Compound & System & Functional & Remark & Result \\
\hline
Al(CH3)2* dissociation into Al(CH3)* and CH3* on Mo(321) & - & RPBE//rev-vdW-DF2 & the top lies below the separated reactants or products & activation barrier from the adsorbed reactant -0.01 eV \\
Rh(CH2CHCH2)3* → Rh(CH2CHCH2)2(CH2CHCH)* + H* on Rh(111) precovered with 5.1 O/nm² & 1.57 nm² surface supercell & r2SCAN+rVV10//rev-vdW-DF2 & the same calculation in rev-vdW-DF2 missed its lab check on clean surfaces' barriers; the slab's lower magnetic state isn't used & activation barrier from the adsorbed reactant 0.76 eV; energy of the transition state less that on the clean surface, both relative to the gas 0.12 eV \\
reaction SiH4* → SiH3* + H* on Si-terminated tetragonal MoSi2(112) precovered with 4.0 N(CH3)2 per nm² & 1.24 nm² surface supercell & RPBE//rev-vdW-DF2 & the saddle has no imaginary mode on a rigid slab; the reactant is unbound in this method, so this means little & activation barrier from the adsorbed reactant 1.51 eV \\
CH3NCH(ads) → CH3NC(ads) + H(ads) on the Ru(0001) surface & - & r2SCAN+rVV10//rev-vdW-DF2 & the same calculation in rev-vdW-DF2 missed its lab check & activation barrier from the adsorbed reactant 0.71 eV \\
the reaction cyclo[CH(Si)CHCHCHCH]* → (Cp)* + Si* on Si-terminated C49-TiSi2(021) (axes a < c < b) & - & rev-vdW-DF2 & this method missed its lab check & activation barrier from the adsorbed reactant 0.66 eV \\
bond-breaking step that turns adsorbed AlCl2F into adsorbed AlCl2 plus fluorine adatom on Al/Ni-terminated NiAl(110) & - & rev-vdW-DF2 & this method missed its lab check & activation barrier from the adsorbed reactant 0.67 eV; energy of the transition state relative to the gas-phase reactant -1.11 eV \\
the reaction CH3N(CH)CH* → CH3NCH* + CH* on Al/Ir-terminated IrAl(110) & - & rev-vdW-DF2 & this method missed its lab check & activation barrier from the adsorbed reactant 1.49 eV \\
*Mo(NH)F3 → *MoF3 + *NH on β-Mo2N(001) (Mo/N-terminated) & - & r2SCAN+rVV10//rev-vdW-DF2 & the same calculation in rev-vdW-DF2 missed its lab check & activation barrier from the adsorbed reactant 1.71 eV \\
loss of SiI2 from cyclo[C(CH3)(SiI2)CHCHCHCH](a) to give MeCp(a) + SiI2(a) on PtSi (Si-terminated (011) surface, cell edges b < a < c) & - & RPBE//rev-vdW-DF2 & - & activation barrier from the adsorbed reactant 1.34 eV \\
reaction Ti(CH3)2(Cp)* → Ti(CH3)(Cp)* + CH3* on Al-terminated Al3Ti(110) & - & optB88-vdW//rev-vdW-DF2 & the same calculation in rev-vdW-DF2 missed its lab check & activation barrier from the adsorbed reactant 0.07 eV \\
reaction Ru(tmm)(CO)* → Ru(tmm)* + CO* on Al-terminated RuAl(100) & tmm: trimethylenemethane & RPBE//rev-vdW-DF2 & - & activation barrier from the adsorbed reactant 1.60 eV \\